First-principles data

Crystal  Symmetry  Theory  Band center of the strongest IR absorption [cm-1]  Maximum IR mode intensity [km/mol]  Total infrared absorption intensity [km/mol]  Highest polar LO phonon frequency [cm-1]  experiment
Ba₂ZnSbAs  P2₁/m  r²SCAN+rVV10 and r²SCAN  135  318  1194  267  -
antifluorite disodium selenide  -  r²SCAN+rVV10 and r²SCAN  168  362  362  225  -
Y₃Cu₃Sb₄ (yttrium copper antimonide)  I-43d  r2SCAN  149  1301  1791  204  -
AgScP₂O₇  C2  r2SCAN  1098  1569  10308  1230  -
Cd₂Si₂As₃P  C2  r2SCAN  452  541  2207  467  -
Li₄NpO₅ (lithium neptunium oxide)  I4/m  r²SCAN and HSE06  593  2207  7495  774  -
lithium strontium orthosilicate (Li₂SrSiO₄)  P3₁21  r2SCAN  898  656  4432  977  -
kieserite-type NiSeO₄·H₂O  -  r²SCAN+U and HSE06  3217  3031  7318  3300  -
SrMg₃TiN₄ (strontium magnesium titanium nitride)  Cm  r2SCAN  536  2445  9391  800  -
polonium(IV) oxide (PoO₂)  Fm-3m  r2SCAN  77  4729  4729  519  -
Rb2C6O4Br2·2H2O  P21/c  r²SCAN+rVV10 and r²SCAN  1548  4424  13452  3645  -
NASICON-type NaHf₂(AsO₄)₃  -  r2SCAN  827  6767  15575  1041  -
Mn2FeSbO6  P21/c  r²SCAN+U and HSE06  391  1095  8644  734  -
Sr2Bi2O5  P21/m  r2SCAN  521  1599  5568  668  -
caesium copper trichloride (CsCuCl₃)  P6₁22  r²SCAN+rVV10 and HSE06  256  99.5  440  294  -
K6MgO4  P63mc  r2SCAN  431  925  3791  516  -
SmBi₂O₄Cl  P4/mmm  r2SCAN  275  4471  7009  534  -
Na₁₄Cd₂O₉ (sodium cadmium oxide)  P-3  r2SCAN  294  1403  7458  493  -
In₂CrF₈ (indium chromium fluoride)  C2/m  r²SCAN+U and HSE06  589  553  2646  675  -
AgFe(CO3)2  R-3  r²SCAN+U and HSE06  1379  8792  11346  1558  -
MgNi4O8  R-3m  r²SCAN+U and HSE06  559  3367  7204  684  -
CaBiCuSe₃ (calcium bismuth copper selenide)  P2₁/m  r²SCAN+rVV10 and r²SCAN  153  450  2202  214  -
Ni₂PtF₈ (nickel platinum fluoride)  C2/m  r²SCAN+U and HSE06  557  638  2494  654  -
InAlSe₂ (indium aluminum selenide)  C2/c  r²SCAN+rVV10 and r²SCAN  326  490  1316  386  -
W2MoSe4S2  P3m1  r²SCAN+rVV10 and r²SCAN  291  90.9  134  426  -
SrBiO(BO₃)  P2₁/c  r2SCAN  1243  1768  6126  1337  -
monoclinic iron(III) arsenate  P2₁/c  r²SCAN+U and HSE06  835  982  5205  990  -
ZnS  P3m1  r2SCAN  274  344  535  343  ZnS (cubic, F-43m): zone-centre LO phonon = 352 cm⁻¹ (300 K)
K3P  P63/mmc  r²SCAN+rVV10 and r²SCAN  173  342  833  210  -
CdIn2GeN4  I-42m  r2SCAN  520  3411  7978  713  -
3R beta-cuprous thiocyanate  -  r2SCAN  2198  341  419  2207  -
Y₂SiO₄Se  Pbcm  r2SCAN  944  956  6389  999  -